Computed values

PBEsol gives orthorhombic Sn2F3I in Cmcm a formation energy from the elements of -1.88 eV atom⁻¹.
PBEsol+D3(BJ) gives tetragonal BeTe in P4_2/mnm (remark: doubtful: it includes the strain energy of another functional's geometry) a formation energy from the elements of -0.21 eV atom⁻¹.
r2SCAN gives rhombohedral In2GaP3 in R3 a formation energy from the elements of -0.40 eV atom⁻¹.
mBEEF gives tetragonal OsPt4 in I4/m a formation energy from the elements of 0.06 eV atom⁻¹.
PBEsol gives orthorhombic NbTi2C2N in Amm2 a formation energy from the elements of -0.61 eV atom⁻¹.
PBEsol predicts that tetragonal LaNbO4 in I4_1/amd has a formation energy from the elements of -3.13 eV atom⁻¹.
RPA@r2SCAN predicts that orthorhombic HfTaNiSi3 in Amm2 has a formation energy from the elements of -0.38 eV atom⁻¹.
LDA gives Al2GaPO7 in Cm a formation energy from the elements of -2.81 eV atom⁻¹.